First-principles data

Compound & Case & Theory & Formed Si-Si bond length in the final state (FS) [Å] \\
\hline
H-passivated Si(100)-(2×1), each dimer atom bonded to one H & reaction Si-H* + SiMe3(NC4H8) → Si-SiMe3* + pyrrolidine (ligand exchange on a hydrogen-ended surface), periodic surface cell, 1.18 nm² & r²SCAN+rVV10 & 2.38 \\